DFT results

The (111) surface of CaLaMnNbO6 in Pc was studied in r2SCAN meta-GGA, where its surface energy equals 1.2 J m⁻².
Within r2SCAN meta-GGA, HfCu5Al7 in #44 is found to have a calculated energy band gap of 0.0 eV.
Within r2SCAN+rVV10, CaZn2Te3 in #9 is found to have a B0 of 36 GPa.
Cd15Be8RuO24 in #1 was studied in r2SCANh, where its ρ_calc equals 6.50 g/cm3 and its E_compound − E_competing phases equals 127 meV/atom.
Ca3MgTe4 in #65 was studied in HSE06 hybrid DFT, where its calculated energy band gap equals 2.2 eV.
Within r2SCAN meta-GGA, ScNi5 in F-43m is found to have a ρ_calc of 7.70 g/cm3, an E_compound − E_competing phases of 41 meV/atom, a cohesive energy of 4.76 eV/atom and an electronic DOS g(EF) of 1.07 per eV per atom.
CuSbP2Te6 in #148 was studied in r2SCAN meta-GGA, where its high-frequency dielectric constant ε∞ (r2SCAN) equals 17.15.
Within r2SCAN meta-GGA, Sc8Sb4S3 in #12 is found to have a volume per atom of 23 Å³ per atom.
The (111) surface plane of orthorhombic CsCu5S3 was studied in r2SCAN meta-GGA, where its surface energy equals 0.3 J m⁻².
Within r2SCAN+rVV10, BC18O2F15 in #2 is found to have a net magnetic moment μ of 0.0 μB/atom.
Cu2CdSiSe3S in Cm was studied in HSE06+D3, where its calculated minimum direct band gap equals 1.85 eV, its calculated electronic band gap Eg with SOC included equals 1.80 eV, its ρ_calc equals 5.34 g/cm3 and its E_compound − E_competing phases equals 3 meV/atom.
Within r2SCAN meta-GGA, Ba8Bi16O47S in #8 is found to have a formation enthalpy of -1.5 eV/atom.
beta-SrCN2 in #166 was studied in HSE06 hybrid DFT, where its calculated minimum direct band gap equals 5.42 eV and its calculated electronic band gap Eg with SOC included equals 4.41 eV.
Within r2SCAN meta-GGA, Fe3Co7 in #12 is found to have a formation enthalpy of -0.1 eV/atom.
Within r2SCAN meta-GGA, the (130) surface plane of Hf3Co2Si3 in #63 is found to have a work function φ of 4.3 eV.
A neutral Cu vacancy in CuIn2Ga2Sb2PTe2 in I-4m2 (Cu-rich) was studied in r2SCAN+rVV10, where its formation enthalpy equals 0.1 eV.
KNaMg2Si4O10F2 in C2 was studied in r2SCAN+U, scaled to measurement, where its Mn²⁺ emission energy (r2SCAN+U) equals 1.75 eV.
Within r2SCAN+rVV10, the (100) surface of RhSbSe in P213 is found to have an IP of 5.1 eV.
In24VSi11S36 in #1 was studied in r2SCAN meta-GGA (remark: the magnetic order is undecided), where its net magnetic moment μ equals 0.0 μB/atom.
Within HSE06 hybrid DFT, BaLa2ZnS5 in #140 is found to have a net magnetic moment μ of 0.0 μB/atom.
The (120) surface plane of TiV2Mo3B4 in #38 was studied in r2SCAN meta-GGA, where its surface energy equals 3.6 J m⁻².
Ca4IrO6 in #167 was studied in r2SCAN+rVV10, where its shear modulus equals 50 GPa and its Young's modulus E equals 131 GPa.
Within r2SCAN meta-GGA, AgZn2AlSe4 in #82 is found to have a calculated energy band gap of 1.6 eV.
Within G0W0 from r2SCAN, with the vacuum from r2SCAN, the (111) surface plane of Ca2HfO4 in #55 is found to have a G0W0 electron affinity of 0.28 eV and an ionisation energy of the most stable surface (G₀W₀) of 6.57 eV.
A hydrogen interstitial in Pd4Au3Pb in #69 was studied in r2SCAN meta-GGA, where its binding energy (BE) of one additional H atom equals -0.33 eV, its volume change on inserting one H atom equals 4.1 Å³ and its change in total magnetic moment of the cell on adding one H atom equals 0.00 μB.
Within r2SCAN meta-GGA, Mg8Rh4B in Fd-3m is found to have a volume per atom of 17 Å³ per atom.
Interstitial C in Ta4GaC3 in P63/mmc was studied in r2SCAN meta-GGA, where its binding energy (BE) of one additional C atom equals -1.43 eV, its volume change on inserting one C atom equals 5.0 Å³ and its change in total magnetic moment of the cell on adding one C atom equals 0.00 μB.
MgZnTeSe in I212121 was studied in r2SCAN+rVV10, where its shear modulus equals 20 GPa and its Young's modulus E equals 52 GPa.
Within band alignment (HSE06, as a correction to r2SCAN+rVV10), the (010) surface plane of Mg2CdSe3 in #9 is found to have a HSE06 min(CBO, VBO) vs. GaAs of -0.06 eV, a VBO for holes coming from GaAs (HSE06, most stable face) of 1.51 eV and a HSE06 conduction band offset relative to GaAs for the most stable surface of -0.06 eV.
Within r2SCAN meta-GGA, the (100) surface plane of LaZn2Al2 in #139 is found to have a surface energy of 1.3 J m⁻².
Within r2SCAN meta-GGA, the (114) surface plane of Pd5Au2Sb in #139 is found to have a surface energy of 1.1 J m⁻².
PbIn2O5 in #63 was studied in r2SCAN meta-GGA (remark: no self-trapped carrier was found), where its self-trapping energy EST for electrons equals 0.00 eV.